Simulation summary

Within HSE, Cu on the Ga site (Cu(Ga)) in zinc-blende GaP (charge -1, spin 1/2, about C1 symmetry, nucleus: P with 1 Cu at 2.29 Å and 3 Ga at 2.32 to 2.35 Å, 2.29 Å from the atom with the most spin) (remark: the isotropic part lacks core polarization) is found to have an isotropic component of the phosphorus-31 hyperfine tensor of 43.4 MHz and an axial hyperfine parameter b of phosphorus-31 (with A∥ = a + 2b) of 19.7 MHz.
A vacant In site next to Si on the In site (Vac(In)–Si(In)) in cubic InP in F-43m (charge -1, spin 1/2, about C1 symmetry, nucleus: P with 3 In at 2.51 to 2.53 Å, 3.95 Å from the atom with the most spin) was studied in DD-PBE0 on HSE06 geometries (remark: the isotropic part lacks core polarization), where its isotropic component of the phosphorus-31 hyperfine tensor equals 73.0 MHz and its axial hyperfine parameter b of phosphorus-31 (with A∥ = a + 2b) equals 11.2 MHz.
P on the N site next to Mn on the Ga site (P(N)–Mn(Ga)) in wurtzite GaN in P6_3mc (charge 0, spin 2, about C3v symmetry, nucleus: P with 1 Mn at 2.24 Å and 3 Ga at 2.24 Å, part of the defect, 2.24 Å from the atom with the most spin) was studied in r²SCAN on HSE06 geometries (remark: the isotropic part lacks core polarization), where its isotropic component of the phosphorus-31 hyperfine tensor equals -53.3 MHz and its axial hyperfine parameter b of phosphorus-31 (with A∥ = a + 2b) equals -14.2 MHz.
H at an interstitial site next to P on the Si site (H(i)–P(Si)) in zircon (O4SiZr) (charge -1, spin 1/2, about C1 symmetry, nucleus: P with 1 H at 1.38 Å and 4 O at 1.58 to 1.71 Å, part of the defect, 3.83 Å from the atom with the most spin) was studied in r²SCAN on HSE06 geometries (remark: this charge is never the stable one; the isotropic part lacks core polarization), where its isotropic component of the phosphorus-31 hyperfine tensor equals 11.3 MHz and its axial hyperfine parameter b of phosphorus-31 (with A∥ = a + 2b) equals 3.81 MHz.
P on the Si site next to N on the O site (P(Si)–N(O)) in hafnon (HfO4Si) (charge +1, spin 1/2, about Cs symmetry, nucleus: P with 3 O at 1.54 Å and 1 N at 1.63 Å, part of the defect, 1.63 Å from the atom with the most spin) was studied in DD-PBE0 on HSE06 geometries (remark: the isotropic part lacks core polarization), where its isotropic component of the phosphorus-31 hyperfine tensor equals -89.0 MHz and its axial hyperfine parameter b of phosphorus-31 (with A∥ = a + 2b) equals -2.20 MHz.
P on the Si site next to C on the N site (P(Si)–C(N)) in N2OSi2 in Cmc2_1 (charge -1, spin 1/2, about C1 symmetry, nucleus: P with 1 C at 1.71 Å, 1 O at 1.74 Å and 2 N at 1.74 to 1.86 Å, part of the defect and with the most spin) was studied in HSE (remark: this charge is never the stable one; the isotropic part lacks core polarization), where its isotropic component of the phosphorus-31 hyperfine tensor equals 3169 MHz and its axial hyperfine parameter b of phosphorus-31 (with A∥ = a + 2b) equals 130 MHz.
Within DD-PBE0 on HSE06 geometries, P on the Si site next to Ga on the Si site (P(Si)–Ga(Si)) in alpha-quartz O2Si in P3_221 (charge +1, spin 1/2, about C1 symmetry, nucleus: P with 4 O at 1.50 to 1.54 Å, part of the defect, 4.32 Å from the atom with the most spin) (remark: HSE06, which gave the structure, may spread the hole too far; the isotropic part lacks core polarization) is found to have an isotropic component of the phosphorus-31 hyperfine tensor of -1.52 MHz and an axial hyperfine parameter b of phosphorus-31 (with A∥ = a + 2b) of 0.30 MHz.